{"compound": "ordered WSe1.5S0.5", "system": "As_S in a sheet, 16.7% As", "method": "PBEsol", "remark": "doubtful", "work function Φ [eV]": 5.17}